Compound  Case  Theory  Remark  Result
clean (100)-oriented TiN surface  reaction C6H18NSi2* → CH3* + C5H15NSi2* at a full inhibitor layer of hexamethyldisilazane (bound by SiMe3(NHSiMe3) → Si2C6H18N* + ½ H2; 1.7 per nm²), 1.78 nm² of surface per supercell  transition-state theory on optB88-vdW//r²SCAN+rVV10  r2SCAN+rVV10 missed its lab check on layers' densities and losses; an unconfirmed saddle; the saddle may be that of another motion; with estimated vibrations  Arrhenius activation energy for the forward reaction (250 °C) 1.68 eV; log10(kf/s⁻¹) at 250 °C -2.7; log₁₀ of the forward reaction rate per surface site (s⁻¹) at 250 °C, back reaction ignored -2.7
clean Ru(0001) surface  (1,3-cyclohexadiene)(methylcyclopentadienyl)iridium adsorbed, 1.01 nm² of surface per supercell  RPBE//r²SCAN+rVV10  not checked against measurements; crowded by its periodic images; the adsorbed molecule has a nearly broken bond  molecular adsorption energy (negative if bound) 0.13 eV
amorphous SiO2 with 4.1 OH per nm²  reaction Ru(PhEt)(Et-chd) → Ru(PhEt)* + Et-chd (Ru(PhEt)(Et-chd) = (1-ethyl-1,4-cyclohexadiene)(ethylbenzene)ruthenium) at a full inhibitor layer of (dimethylamino)trimethylsilane (bound by SiMe3(NMe2) + H* → SiC3H9* + C2H7N; 2.8 per nm²), 1.45 nm² cell, gas at 10 Pa  transition-state theory on rev-vdW-DF2//r²SCAN+rVV10  not checked against measurements; a higher saddle may lie on the way; from a constrained structure, not a true saddle; one patch of a glass that a learned potential made; the constraint may raise the top; the slab has a lower form; the true top may be higher; with estimated vibrations  log10 of the reaction probability per impingement at T = 250 °C -41.4
bare TaN(100) (cubic, distorted)  reaction Mo(cht)(CO)3 → C10H7MoO3* + H* (by C-H scission, on the surface's metal atoms; Mo(cht)(CO)3 = tricarbonyl(cycloheptatriene)molybdenum), 1.54 nm² of surface per supercell  RPBE//r²SCAN+rVV10  r2SCAN+rVV10 missed its lab check on barriers; a structure isn't fully relaxed; its electronic state is in doubt; the adsorbed molecule has a nearly broken bond; the ideal slab's distortion is peculiar to this cell  ETS − EIS, with the adsorbed state as initial state (IS) 1.00 eV
amorphous HfO₂ surface bearing 6.7 OH groups per nm²  reaction Hf(NEtMe)4 → Hf(NEtMe)3* + NEtMe* (Hf(NEtMe)4 = tetrakis(ethylmethylamido)hafnium), 1.19 nm² of surface per supercell  optB88-vdW//r²SCAN+rVV10  r2SCAN+rVV10 missed its lab check on barriers; one patch of a glass that a learned potential made  ETS relative to the separated reactants -0.90 eV
hydroxylated rutile SnO2(110), with 4.7 terminal OH and 4.7 bridging OH per nm²  reaction O-H* + RuCp2 → O-Ru(C5H5)* + CpH (RuCp2 = bis(cyclopentadienyl)ruthenium), 1.29 nm² cell, gas at 10 Pa  transition-state theory on HSE06-D3(BJ)//r²SCAN+rVV10  r2SCAN+rVV10 missed its lab check on sticking probabilities; an electron probably moves on adsorption; other bonds change too; sensitive to the slab's thickness  log10 of the net rate per site in s⁻¹ at 150 °C, ignoring competing reactions -17.7; log10 of the net rate per site in s⁻¹ at 250 °C, ignoring competing reactions -13.4; log10 of the net rate per site in s⁻¹ at 350 °C, ignoring competing reactions -10.6; log10 of the net rate per site in s⁻¹ at 450 °C, ignoring competing reactions -8.7
clean Cu(111) surface  reaction 2 PC6H6O3* → PC6H6O2* + PC6H5O3* + HO* at a full inhibitor layer of phenylphosphonic acid (bound by PhPO3H2 → PC6H6O3* + ½ H2; 4.7 per nm²), 1.48 nm² of surface per supercell  transition-state theory on rev-vdW-DF2//r²SCAN+rVV10  r2SCAN+rVV10 missed its lab check on layers' densities and losses; faster ways of decomposing weren't searched; other bonds change too; the product can fall back, so it assumes a further step that takes 1 s; the products may lie far above their lowest places; with estimated vibrations  log10 of the net rate per site in s⁻¹ at 150 °C, ignoring competing reactions -25.6; log10 of the net rate per site in s⁻¹ at 250 °C, ignoring competing reactions -20.7; log10 of the net rate per site in s⁻¹ at 350 °C, ignoring competing reactions -17.3; log10 of the net rate per site in s⁻¹ at 450 °C, ignoring competing reactions -14.9
clean Co(0001) surface  reaction HfCl4 → HfCl3* + Cl* at a full inhibitor layer of butylphosphonic acid (bound by BuPO3H2 → PC4H10O3* + ½ H2; 5.4 per nm²), less one molecule per cell,, 1.47 nm² of surface per supercell  r²SCAN+rVV10  not checked against measurements; the inhibitors move aside, over an unknown barrier  reaction energy with the products still adsorbed, referenced to the separated reactants -1.27 eV
(0001) surface of wurtzite CoO bearing 5.7 bridging OH groups per square nanometre, representing cobalt native oxide  reaction O-H* + HfCl4 → O-HfCl3* + HCl at a full inhibitor layer of (dimethylamino)trimethylsilane (bound by SiMe3(NMe2) + H* → SiC3H9* + C2H7N; 2.8 per nm²), less one molecule per cell,, in-plane cell area 1.40 nm², pressure of the gas 10 Pa  transition-state theory on r²SCAN+rVV10  not checked against measurements; from a constrained structure, not a true saddle; the products lie above the transition state; with estimated vibrations  Arrhenius activation energy at 250 °C, relative to the adsorbed state 0.96 eV; log10 of the forward prefactor in s⁻¹ at 250 °C, with the adsorbed state as the initial state 13.1; log10 of the rate constant from the adsorbed state in s⁻¹ at 250 °C 3.9; log10 of the reaction probability per impingement at T = 250 °C 0.0
amorphous Al₂O₃ surface bearing 7.2 OH groups per nm²  reaction C8H11O2Si* + H* → C6H6 + C2H6O2Si* at a full inhibitor layer of trimethoxy(phenyl)silane (bound by SiPh(OMe)3 + H* → SiC8H11O2* + CH4O; 1.8 per nm²), 1.11 nm² of surface per supercell  transition-state theory on rev-vdW-DF2//r²SCAN+rVV10  r2SCAN+rVV10 missed its lab check on layers' densities and losses; one patch of a glass that a learned potential made; the slab has a lower form; with estimated vibrations  log10(kf/s⁻¹) at 250 °C -0.8
amorphous MoO₃ with an OH density of 4.1 nm⁻², as a model of native Mo oxide  reaction Ru(tmm)(CO)3 → Ru(tmm)(CO)2* + CO (Ru(tmm)(CO)3 = tricarbonyl(trimethylenemethane)ruthenium) at a full inhibitor layer of (dimethylamino)trimethylsilane (bound by SiMe3(NMe2) + H* → SiC3H9* + C2H7N; 2.7 per nm²), less one molecule per cell,, in-plane cell area 1.46 nm², pressure of the gas 10 Pa  transition-state theory on HSE06-D3(BJ)//r²SCAN+rVV10  not checked against measurements; a structure isn't fully relaxed; from a constrained structure, not a true saddle; one patch of a glass that a learned potential made; with estimated vibrations  log10 of the rate constant from the adsorbed state in s⁻¹ at 250 °C -6.0
disordered RuO2 layer on Ru(0001), with 3.8 OH per nm² (a model of ruthenium's native oxide)  reaction O-H* + Ru(acac)3 → O-Ru(acac)2* + Hacac (Ru(acac)3 = tris(acetylacetonato)ruthenium), 1.57 nm² cell, gas at 10 Pa  transition-state theory on r²SCAN+rVV10  this method missed its lab check on sticking probabilities; one patch of a glass that a learned potential made  log10 of the net rate per site in s⁻¹ at 150 °C, ignoring competing reactions -2.2; log10 of the net rate per site in s⁻¹ at 250 °C, ignoring competing reactions 0.2; log10 of the net rate per site in s⁻¹ at 350 °C, ignoring competing reactions -0.4; log10 of the net rate per site in s⁻¹ at 450 °C, ignoring competing reactions -0.9
clean Pt(111) surface  reaction C4H10O3P* + H2O → BuPO3H2 + OH* at a full inhibitor layer of butylphosphonic acid (bound by BuPO3H2 → PC4H10O3* + ½ H2; 4.8 per nm²), 1.67 nm² of surface per supercell  rev-vdW-DF2//r²SCAN+rVV10  r2SCAN+rVV10 missed its lab check on layers' densities and losses; other bonds change too  ΔE_rxn (separated reactants → separated products) 2.33 eV; ΔE_des (gaseous product) 1.59 eV
hydroxylated hexagonal La2O3(0001), with 10.0 OH per nm²  reaction [C6H6N]* + MoCl5 → Cl* + [C6H6N]MoCl4 at a full inhibitor layer of aniline (bound by aniline + OH* → C6H6N* + H2O; 3.3 per nm²), 1.20 nm² cell  optB88-vdW//r²SCAN+rVV10  not checked against measurements; other bonds change too; the slab has a lower form; the surface has many forms, and lower ones may exist  reaction energy with the products still adsorbed, referenced to the separated reactants -3.14 eV; ΔE_rxn (separated reactants → separated products) -1.78 eV
clean Mo(110) surface  reaction MoCl5 → MoCl5* (between the inhibitors) at a full inhibitor layer of hexanethiol (bound by HexSH → C6H13S* + ½ H2; 5.9 per nm²), less one molecule per cell,, 1.54 nm² of surface per supercell  r²SCAN+rVV10  not checked against measurements; the inhibitors move aside, over an unknown barrier; the reference layer relaxed to a lower form  reaction energy with the products still adsorbed, referenced to the separated reactants -4.03 eV
model native oxide of W: a-WO₃, 4.1 OH nm⁻²  reaction Ru(chd)(CO)3 → C9H7O3Ru* + H* (by C-H scission; Ru(chd)(CO)3 = tricarbonyl(1,3-cyclohexadiene)ruthenium), 1.46 nm² of surface per supercell  optB88-vdW//r²SCAN+rVV10  r2SCAN+rVV10 missed its lab check on barriers; a higher saddle may lie on the way; an unconfirmed saddle; one patch of a glass that a learned potential made  ETS − EIS, with the adsorbed state as initial state (IS) 2.12 eV; ETS relative to the separated reactants 1.22 eV
clean W(110) surface  reaction MoO2Cl2 → MoO2Cl* + Cl* at a full inhibitor layer of aniline (bound by aniline → C6H6N* + ½ H2; 2.7 per nm²), less one molecule per cell,, 1.48 nm² of surface per supercell  optB88-vdW//r²SCAN+rVV10  not checked against measurements  ETS relative to the separated reactants -4.79 eV; ETS − EIS, with the adsorbed state as initial state (IS) 0.42 eV; reaction energy with the products still adsorbed, referenced to the separated reactants -4.88 eV
H-terminated 4H-SiC(0001) (one H per surface Si atom)  reaction Si-H* + HfCp(NMe2)3 → Si-NMe2* + HfH(C5H5)(NMe2)2 (HfCp(NMe2)3 = (cyclopentadienyl)tris(dimethylamido)hafnium), in-plane cell area 0.98 nm², pressure of the gas 10 Pa  transition-state theory on optB88-vdW//r²SCAN+rVV10  r2SCAN+rVV10 missed its lab check on sticking probabilities; on the hexagonally stacked one of this polytype's two terraces; with estimated vibrations  log10 of the rate constant from the adsorbed state in s⁻¹ at 250 °C -18.1
amorphous Si3N4 with 4.3 F and 4.3 NH per nm²  reaction N-H* + Mo(PhEt)2 → N-Mo(PhEt)(PhEt·H)* (Mo(PhEt)2 = bis(ethylbenzene)molybdenum), 1.16 nm² cell  HSE06-D3(BJ)//r²SCAN+rVV10  not checked against measurements; a structure isn't fully relaxed; its edge-sharing tetrahedra may be unusually reactive; one patch of a glass that a learned potential made; the slab has a lower form  reaction energy with the products still adsorbed, referenced to the separated reactants 0.20 eV
clean CoSi₂(111) surface with Si-Co-Si trilayer termination  reaction MoCl5 → MoCl4* + Cl* at a full inhibitor layer of (dimethylamino)trimethylsilane (bound by SiMe3(NMe2) → SiC5H14N* + H*; 2.7 per nm²), less one molecule per cell,, 1.10 nm² of surface per supercell  rev-vdW-DF2//r²SCAN+rVV10  not checked against measurements; from a constrained structure, not a true saddle  ETS relative to the separated reactants -2.08 eV; change in transition-state energy on inhibition, inhibited minus uninhibited, most favourable site on each surface 0.28 eV
GaN(0001) with 75% of the surface Ga atoms bearing OH and 25% bearing H₂O  reaction O-H* + HfCl4 → O-HfCl3* + HCl, 1.05 nm² of surface per supercell  r²SCAN+rVV10  this method missed its lab check on barriers; a lower path may exist; other bonds change too; the polar slab has an unscreened field; the slab has a lower form  ETS relative to the separated reactants -1.81 eV; greatest barrier out of a local minimum on the reaction path 0.47 eV
Si₀.₅Ge₀.₅(100) with Si–Ge dimers each carrying OH on the Si and H on the Ge, the OH alternating sides along the row  reaction MoCl5 → MoCl4* + Cl* (opening one of the surface's Si-Ge bonds), 1.22 nm² of surface per supercell  optB88-vdW//r²SCAN+rVV10  r2SCAN+rVV10 missed its lab check on barriers; one random arrangement of the alloy  ETS − EIS, with the adsorbed state as initial state (IS) 1.12 eV; ETS relative to the separated reactants -0.58 eV